Q: What does r²SCAN give for CrSi4P4 [P1, no. 1]?
A: The ΔH_f is -0.2 eV/atom.